compound  case  functional  remark  harmonic wavenumber [cm-1]
(101) surface of α-cristobalite SiO₂ with 4.9 Q³ silanols/nm²  band of the bend of CH bonded to two C and Ru (the 2nd highest in wavenumber of 5 such; one mode per cell) at the reacting site after the step O-H* + RuCp2 → O-Ru(C5H5)* + CpH, A_cell = 1.6 nm²  rev-vdW-DF2  such values missed their lab check in r2SCAN+rVV10; the product may have lower forms  1223